Calculated properties

At the r2SCAN ΔSCF on r2SCAN+rVV10 geometries level, a surface Ta atom (bonded to 5 N, and to C of the adsorbate; 0.5 Å below the adsorbate-free surface's top heavy atom) beside reacted CF4 (split into CF2 (on Ta) and 2 × F (on Ta)) on bare cubic TaN(100), distorted (coverage 0.65 per nm²) (remark: its lab check passed, but had no case like this; the thin slab distorts; the surface is metastable, as it has a lower form; the slab is probably too thin, so it may be 0.4 eV off; other products may be lower) shows a binding energy offset of the tantalum 4f7/2 photoemission peak from the substrate's own peak of -0.57 eV, an initial-state contribution to the Ta 4f7/2 core-level shift relative to the substrate peak of -0.77 eV and a screening component of the substrate-referenced tantalum 4f7/2 binding-energy shift of 0.20 eV.